Computed values

InGaZnO4 in the amorphous state, O atom (bonded to 2 In and 1 Ga at 1.90 to 2.12 Å), sample 4, generated by quenching, no defect introduced by r2SCAN (remark: such values missed their lab check; a learned potential made the glass) => nuclear quadrupole coupling constant C_Q of ¹⁷O 5.27 MHz, asymmetry η_Q of the quadrupole coupling tensor 0.59